Simulation summary

crystal & space group & theory & result \\
\hline
Ba2SrB2S6 & C2/m & r²SCAN+rVV10 & Ba 5p electron count per atom (filled states) 6.0; centroid of the occupied Ba 5p PDOS (E_VBM = 0) -12.30 eV; B 2p electron count per atom (filled states) 2.3; S 3p electron count per atom (filled states) 4.9; centroid of the occupied S 3p PDOS (E_VBM = 0) -2.13 eV \\
Cu5Mn & Cmmm, orthorhombic & r2SCAN & CIELAB lightness L* 78; CIELAB red-green coordinate a* 4; b* coordinate in CIELAB colour space -1; chroma (C*ab) 5 \\
AuAgBa6 & R-3, rhombohedral & r2SCAN & avg. Bader charge (Ba) 0.63 e; avg. Bader charge (Ag) -1.77 e; avg. Bader charge (Au) -1.98 e \\
GaV2Ta & P4/mmm, tetragonal & r2SCAN & unscreened plasma frequency 2.59 eV; square root of the mean-square Fermi velocity 3.67 ×10⁵ m/s; λ × ρ0 29.0 ×10⁻¹⁶ Ω m²; smallest principal plasma frequency 2.25 eV; plasma frequency along the direction where it is highest 3.16 eV; ρλ along the most favorable axis 20.3 ×10⁻¹⁶ Ω m² \\
dicesium lithium hexacyanochromate(III) & P21/c, monoclinic & r2SCAN & unsigned quadrupole coupling constant (QCC) of Li 0.017 MHz; highest zero-field quadrupole resonance frequency of the Li nuclei 0.009 MHz; EFG Vzz (Cr) -0.057 ×10²¹ V/m²; quadrupole asymmetry parameter for chromium 0.82; unsigned quadrupole coupling constant (QCC) of Cr 0.208 MHz; highest zero-field quadrupole resonance frequency of the Cr nuclei 0.115 MHz \\
CaPbMnCl6 & P-31c & r²SCAN+U+rVV10 & VB1–VB2 splitting in the spin channel of the VBM 0.24 eV \\
BiNa2SbS4 & P2/m, monoclinic & r²SCAN shifted to the HSE06 gap & refractive index along c* at a wavelength of 589 nm 3.17; index of refraction for a-polarized light (589 nm) 3.57; n (E ∥ b, λ = 589 nm) 3.58 \\
MnCa3Sr4O8 & R-3m, rhombohedral & r²SCAN+U & VB1–VB2 splitting in the spin channel of the VBM 0.00 eV \\